First-principles data

r2SCAN+rVV10 run on amorphous Al₂O₃ with 7.2 OH/nm², reaction O-H* + Si(nPr)Cl3 → O-Si(nPr)Cl2* + HCl (Si(nPr)Cl3 = trichloro(propyl)silane), 1.11 nm² supercell (remark: this method missed its lab check on barriers; a lower path may exist; an adduct forms first, over the path's highest saddle; one patch of a glass that a learned potential made; the slab has a lower form) finished: transition-state energy of an earlier step on adsorption (relative to the separated reactants) = -0.55 eV